Q: What does PBEsol give for cubic LuSeCl (F-43m, cubic)?
A: The volume is 23.8 Å3/atom.

Q: What does HSE06 give for monoclinic MoTiGe2Si2 (C2, monoclinic)?
A: The N(E) within ~0.2 eV of EF is 0.225 states/eV per atom.

Q: What does Stillinger-Weber (force field) give for CdHg3TeSSe2 (Amm2)?
A: The bulk modulus B is 52 GPa.

Task: estimate the r2SCAN result for triclinic CdZnGe2P3As (P1, triclinic).
Answer: hole eff. mass (directional harmonic avg.) 0.204 m_e

Q: What does r2SCAN give for triclinic TiGe3N4O2 (P1, triclinic)?
A: The average distance from Ti to its 4 nearest neighbors is 1.879 Å.

Task: estimate the PBE0+SOC result for rhombohedral Hg3Cd2Se5 (R3m, rhombohedral).
Answer: calculated E_gap 0.76 eV

Q: What does PBEsol give for orthorhombic AlSc2SiGe (Imm2, orthorhombic)?
A: The volume is 17.6 Å3/atom.

Q: What does SG4 give for monoclinic PdNi3V8 (C2/m, monoclinic)?
A: The volume is 12.4 Å3/atom.

Task: estimate the r2SCAN result for HfTi2GeC4 (P3m1).
Answer: volume 13.4 Å3/atom

Q: What does PBEsol give for rhombohedral Bi4In4CdS (R3m, rhombohedral)?
A: The volume is 35.3 Å3/atom.

Q: What does MACE-MPA-0 (machine-learned potential) give for orthorhombic AlW3Mo4 (Pmmm, orthorhombic)?
A: The lowest optical phonon frequency at Γ (imaginary shown as negative) is 91.43 1/cm.

Q: What does r2SCAN give for cubic Cu4RuTi (F-43m, cubic)?
A: The volume is 12.5 Å3/atom.

Task: estimate the PBEsol+SOC result for trigonal Ce2N2Se (P-3m1, trigonal) (biaxially strained by -3% in the (0001) plane) (remark: without LO-TO splitting).
Answer: highest phonon wavenumber at q = 0 (without LO–TO splitting) 449 1/cm

Task: estimate the HSE06 result for monoclinic Cu4SrBa3Sb4 (C2/m, monoclinic).
Answer: formation energy per atom -0.87 eV per atom

Task: estimate the HSE06 result for BaSrBiAsO6 (R3).
Answer: calculated direct band gap 3.895 eV

Task: estimate the PBEsol+DMFT result for cubic titanium monoselenide (Pm-3m, cubic).
Answer: largest local d moment surviving at long times in the paramagnet 0.119 μ_B, max. d-shell μ_inst 1.545 μ_B and ratio of the quasiparticle effective mass to the band mass 1.242

Q: What does PBEsol give for LiRuBr6 (R-3) (remark: not the ground state)?
A: The N(E) within ~0.2 eV of EF is 0.871 states/eV per atom, the spin polarisation near the Fermi level is -8.62 % and the maximum local spin moment is 0.470 μ_B.

Q: What does PBEsol give for trigonal V3Nb3C2N4 (P3m1, trigonal) (remark: without LO-TO splitting)?
A: The highest phonon wavenumber at q = 0 (without LO–TO splitting) is 709 1/cm.

Task: estimate the rVV10 result for trigonal HfZrS3Te (P3m1, trigonal) (biaxially strained by -0.5% in the (0001) plane).
Answer: volume 25.0 Å3/atom

Q: What does PBEsol give for tetragonal Al2In (I4/mmm, tetragonal)?
A: The out-of-plane (c-axis) ρλ product is 6.551 10⁻¹⁶ Ω m².

Q: What does PBEsol give for tetragonal NiVBaP2 (I-4m2, tetragonal)?
A: The total magnetic moment per atom is 0.19 μB/atom.

Task: estimate the LDA result for monoclinic Al3In4P6Sb (Cm, monoclinic).
Answer: volume 23.5 Å3/atom

Q: What does mTASK give for rhombohedral CdNaTeI (R3m, rhombohedral)?
A: The calculated direct band gap is 3.049 eV.

Task: estimate the r2SCAN result for NiW3B4 (Cm) (remark: doubtful: the cell and its end members may not have kept one structure).
Answer: formation energy referenced to the Cmcm phases of WB and NiB 66.18 meV per atom

Task: estimate the PBEsol result for Lu3GaN (Pm-3m).
Answer: N(E) within ~0.2 eV of EF 0.341 states/eV per atom, isotropic shear modulus μ (Hill approximation) 80.10 GPa, Hill-averaged Young's modulus 192.6 GPa, second-order elastic constant C11 237.5 GPa, second-order elastic constant C12 42.98 GPa and second-order elastic constant C44 70.33 GPa

Task: estimate the SevenNet-0 (machine-learned potential) result for CsTaOBr4 (C2).
Answer: formation energy per atom -1.71 eV per atom

Q: What does MACE-MPA-0 (machine-learned potential) give for monoclinic lead metaniobate (C2/m, monoclinic) (biaxially strained by -3% in the (001) plane) (remark: without LO-TO splitting)?
A: The highest phonon wavenumber at q = 0 (without LO–TO splitting) is 796 1/cm.

Task: estimate the PBEsol result for tetragonal Al2VZr (P4/mmm, tetragonal) (lattice fixed to that of TiVAl2).
Answer: N(E) within ~0.2 eV of EF 0.609 states/eV per atom, mean Fermi velocity ⟨vF⟩ 4.104 10⁵ m/s, direction-averaged Drude plasma frequency 4.999 eV, intraband plasma frequency ωp (E ∥ ab) 4.834 eV, ħω_p,c 5.313 eV and product of resistivity and electron mean free path, averaged over directions 10.75 10⁻¹⁶ Ω m²

Q: What does r2SCAN give for rhombohedral Al5As2Sb3 (R-3m, rhombohedral) (biaxially strained by -3% in the (11-20) plane)?
A: The unit-cell parameter c is 48.32 Å, the crystal density is 5.234 g/cm^3, the mean nearest-neighbour (NN) spacing is 2.647 Å, the shortest bond length from Sb to its first coordination sphere is 2.760 Å, the largest Sb–ligand distance in the first coordination shell is 2.885 Å and the strain component in the direction normal to (11-20) is 2.886 %.

Task: estimate the PBEsol result for tetragonal Ni2Ru2Mo (I4mm, tetragonal) (+4.5% [001]/[110] shear strain).
Answer: N(E) within ~0.2 eV of EF 1.182 states/eV per atom, strain energy 14.51 meV per atom and τ_shear 8.187 GPa

Task: estimate the SOGGA result for monoclinic GaSc3N4 (C2/m, monoclinic).
Answer: volume 10.7 Å3/atom

Q: What does AM05 give for monoclinic SnCdCu2SeTe3 (Cm, monoclinic) (uniaxially strained by +3% along [010])?
A: The N(E) within ~0.2 eV of EF is 0.046 states/eV per atom.